DFT results

compound; symmetry; system; functional; remark; result; observed
Mo2O3; R-3c; -; r2SCAN+U+rVV10; -; net moment 0.0 μB per atom; -
Zn3InGaO6; R3m; -; hybrid DFT (HSE06); -; calculated band gap 2.8 eV; Zn3InGaO6 (amorphous): optical gap 2.95 eV (298 K, nominal target composition, film Zn content differs, Tauc plot)
BaBi2O6; P-31m; -; evGW0; -; calculated band gap 3.4 eV; optical gap 2.6 eV (diffuse reflectance)
CaSnF6; R-3; -; hybrid DFT (HSE06); -; calculated band gap 8.1 eV; -
Sb5Se8; F-43m; (100) surface; RPBE; -; "adsorption energy of H by RPBE -0.124 eV; adsorption energy of CO by RPBE -0.02 eV; adsorption energy of H less that of CO by RPBE -0.11 eV"; -
La2MoO6; I41/acd; (114) face; DFT (r2SCAN); -; surface energy 0.7 J/m²; -
Sr3In2P4; Pnnm; -; HSE06 with spin-orbit coupling; -; "excess of the least direct gap over the band gap by HSE06 with spin-orbit coupling 0.00 eV; narrowing of HSE06's band gap by spin-orbit coupling 0.01 eV"; -
WMn2B4; Immm; (112) face; DFT (r2SCAN); -; surface energy 1.9 J/m²; -
NiSn; P63/mmc; (10-10) face; RPBE; -; "adsorption energy of H by RPBE -0.36 eV; adsorption energy of OH by RPBE 0.12 eV; adsorption energy of H less that of OH by RPBE -0.48 eV"; -
MgPuO4; Cmmm; -; DFT (r2SCAN); -; volume 12 Å³ per atom; -
Sc4SiS2; Cmcm; (131) surface; DFT (r2SCAN); -; surface energy 1.1 J/m²; -
Cu3TaTe4; P-43m; (111) surface; r2SCAN+rVV10; may be polar; surface energy 0.8 J/m²; -
TlBC4N4; I41/a; -; hybrid DFT (HSE06); -; calculated band gap 6.2 eV; -
GdCl3; P63/m; -; DFT (r2SCAN); -; "shear modulus 20 GPa; Young's modulus 51 GPa"; -
Ca3Ag2Ga9; Pmmn; (031) face; DFT (r2SCAN); -; surface energy 0.9 J/m²; -
BiPd2SbS2; P21; elements: Pd and Sb; r2SCAN+rVV10; -; energy of the cheapest swap of Pd and Sb 2.23 eV; -